Computed values

## ordered Cd0.5Zn0.5Te0.75S0.25 [No. 8]
PET-MAD-S 1.6+D3(BJ) (machine-learned potential) results
modulus of rigidity (Hill average): 17.74 GPa
aggregate Young's modulus Y (VRH): 47.36 GPa
maximum zone-centre phonon frequency ω_max of the modelled cell: 288.9 cm⁻¹
energy relative to the composition-weighted average of CdZnTe2 and CdZnS2 in their P3m1 forms: 38.02 meV/atom
Poisson's ratio (Voigt–Reuss–Hill average): 0.335
longitudinal sound speed in the polycrystalline material: 3.580 km/s